DFT results

1. pristine (010) facet of β-phase Ga2O3, surface Ga atom (bonded to 5 O, and to O of the adsorbate; 1.6 Å below the adsorbate-free surface's top heavy atom) beside intact adsorbed HCOOH, coverage = 0.73/nm2: r2SCAN+rVV10 (remark: the surface is metastable, as it has a lower form; at best metastable, as a reacted form is lower; a bond of the surface opens) shortest Ga-O bond distance 1.90 Å, length of the longest gallium–oxygen bond 2.13 Å, bond length between surface Ga and adsorbate O 2.26 Å